DFT results

crystal	symmetry	case	method	remark	result
trigonal YNiIn	P31m, no. 157	Hf substitutional on Y (HfY), 1 in 9	PBEsol	-	density of states within about 0.4 eV of the Fermi level 0.688 states/eV per atom
hexagonal Y8Ru	P-62m, no. 189	-	r2SCAN	-	density of states within about 0.4 eV of the Fermi level 1.212 states/eV per atom
monoclinic ordered MoCoGe0.25Si0.75	C2, no. 5	-	PBEsol	-	density of states within about 0.4 eV of the Fermi level 0.709 states/eV per atom
monoclinic SrCuSi2	P2_1/m, no. 11	-	HSE06	-	density of states within about 0.4 eV of the Fermi level 0.268 states/eV per atom
cubic Hf3ZrN	Pm-3m, no. 221	-	r²SCAN+SOC	-	density of states within about 0.4 eV of the Fermi level 0.792 states/eV per atom
rhombohedral Mg8MnNi15	R-3m, no. 166	-	HSE06	-	density of states within about 0.4 eV of the Fermi level 0.283 states/eV per atom; largest spin moment on one atom 3.867 μB
tetragonal WPd12Sn3	P4/mmm, no. 123	neutral missing Pd atom (VPd) (site 5 of 5), 32-atom cell	r²SCAN+SOC	-	density of states within about 0.4 eV of the Fermi level 0.497 states/eV per atom
tetragonal ordered Hf2Sn0.5Ge0.5	P4/mcc, no. 124	Al substitutional on Ge (AlGe), 12.5% Al	r2SCAN	-	density of states within about 0.4 eV of the Fermi level 0.448 states/eV per atom
cubic InNiSn	F-43m, no. 216	neutral In on the Ni site (InNi), 24-atom cell	WC	-	density of states within about 0.4 eV of the Fermi level 0.364 states/eV per atom
tetragonal HfZr4Ag	P4/mmm, no. 123	neutral missing Hf atom (VHf), 24-atom cell	r2SCAN	-	density of states within about 0.4 eV of the Fermi level 1.064 states/eV per atom
tetragonal Ca2Ru2O7	I4_1/amd, no. 141	-	r²SCAN+rVV10	-	density of states within about 0.4 eV of the Fermi level 0.643 states/eV per atom
hexagonal HfIr6Si4	P-6m2, no. 187	neutral missing Ir atom (VIr) (11-fold site), 33-atom cell	HSE06	-	density of states within about 0.4 eV of the Fermi level 0.228 states/eV per atom
Sr4Zn	I4/mmm	Cu substituting for Zn, 1 in 5	r²SCAN+SOC	-	density of states within about 0.4 eV of the Fermi level 1.037 states/eV per atom
full-Heusler Co2FeAl	-	Pt substitutional on Co (PtCo), 1 in 16	PBEsol	doubtful	density of states within about 0.4 eV of the Fermi level 0.532 states/eV per atom; spin polarisation near the Fermi level -25.03 %
trigonal MgYAlGe2	P3m1, no. 156	Li substitutional on Mg (LiMg), 11.1% Li	TM	-	density of states within about 0.4 eV of the Fermi level 0.177 states/eV per atom
orthorhombic Sr4Zn3Ga	Pmm2, no. 25	neutral Ga self-interstitial (Ga_i), 32-atom cell	HSE12	-	density of states within about 0.4 eV of the Fermi level 0.591 states/eV per atom